DFT results

At the PBEsol+DMFT level, Pd3NiGa4 (R3, no. 146) shows a largest screened d-shell local moment in the paramagnetic phase of 0.049 Bohr magnetons and a max. instantaneous d moment of 0.980 Bohr magnetons.

At the r2SCAN level, a (10-10)-oriented Zn3S2Te surface (P63mc, no. 186) (film 6.8 angstroms in thickness) shows a valence band maximum below the vacuum level of 4.82 eV.

At the r2SCAN level, a neutral vacant Zn site (Va_Zn) (site 1 of 5) in MgZn5S3Te3 (P3m1, no. 156) (periodic cell with 36 atoms) (remark: doubtful) shows a cell spin magnetic moment of 0.294 Bohr magnetons and a max. atomic spin moment ms of 0.053 Bohr magnetons.

According to MS2, the (100) surface of InAl4P2As3 (Imm2) (6.0 Å film) (remark: doubtful: it includes the strain energy of another functional's geometry) has a surface energy of 0.91 J m-2.

According to HSE06, a neutral vacant N site (Va_N) (next to 4 Ti) in HfTi2N4 (Cmcm, no. 63) (42-atom supercell, elemental reference states) (remark: doubtful: it includes the strain energy of another functional's geometry) has an E_f of 1.84 eV.

According to B3LYP, Ba2TiSnO6 (Fm-3m) has a calculated max. energy gap near EF of 4.729 eV and a calculated E_LUMO − E_HOMO of 4.729 eV.

At the PET-MAD-S 1.6 (machine-learned potential) level, Ba2Na2SeSF2 (Imma, no. 74) shows a V/N of 23.5 A^3/atom.

At the HSE06 level, Cu2BiO4 (I41/a, no. 88) shows a magnetization M of 0.14 μB/atom.

According to HSE06, La5YSb6 (C2/m, no. 12) (remark: doubtful: it includes the strain energy of another functional's geometry) has a formation energy per atom of -1.49 eV atom⁻¹.

At the OFR2 level, PtNiCu3 (Imm2, no. 44) (remark: doubtful: it includes the strain energy of another functional's geometry) shows a formation energy per atom of -0.03 eV atom⁻¹.

Experiment gives NbAl3 (I4/mmm) a = 3.841, c = 8.609 Å (D0_22). According to r2SCAN, D022 niobium trialuminide has a lattice parameter a of 3.831 Å and a c of 8.568 Å.

At the PBEsol level, MgScNO (P4/mmm, no. 123) shows a C44 of 151.1 GPa, a Poisson's ratio νH in the Hill approximation of 0.194, a speed of sound (longitudinal, polycrystalline) of 9.736 km s⁻¹, a polycrystalline shear wave velocity of 6.002 km s⁻¹ and an elastic Debye temperature θD of 901.3 K.

According to PBEsol, V5GaGe2 (C2/c, no. 15) has a density of states within about 0.4 eV of the Fermi energy of 0.831 states/eV per atom.

According to HSE03, a vanadium-on-Pt substitution in ZrPtSe2Te2 (P-3m1, no. 164) (1 out of 4) has a cell spin magnetic moment of 1.183 Bohr magnetons and a max. atomic spin moment ms of 1.749 Bohr magnetons.

According to HISS, the (10-10) surface of Ti3Cu4Si2 (P-62m) (15.7 Å film) (remark: doubtful: it includes the strain energy of another functional's geometry) has a surface energy of 2.44 J m-2.

According to HSE12s, a (001)-oriented MnPt3Cu surface (Cmcm, no. 63) (film 3.9 angstroms in thickness) (remark: not the ground state) has a density of states within about 0.2 eV of the Fermi energy of 0.432 states/eV per atom, a spin polarisation near the Fermi level of -7.15 % and a max. atomic spin moment ms of 4.615 Bohr magnetons.